DFT results

DD-PBE0 on HSE06 geometries run on sapphire (Al2O3), interstitial nickel (Ni_i), charge +3, spin 1/2, about Ci symmetry, nucleus: Ni with 6 O at 1.85 to 1.98 Å and 2 Al at 2.27 to 2.28 Å, part of the defect and with the most spin (remark: transition-metal guests' couplings missed their lab check; much of the isotropic part may be the PAW potential's error; the orbital term is left out, and may be large) finished: isotropic ⁶¹Ni hyperfine coupling a = 62.1 MHz
DD-PBE0 on HSE06 geometries run on hexagonal La2O3 (space group #164), nickel replacing lanthanum (Ni_La), charge -1, spin 1, about C3v symmetry, nucleus: Ni with 4 O at 2.00 to 2.03 Å, part of the defect and with the most spin (remark: transition-metal guests' couplings missed their lab check; much of the isotropic part may be the PAW potential's error; the orbital term is left out, and may be large) finished: isotropic ⁶¹Ni hyperfine coupling a = 48.1 MHz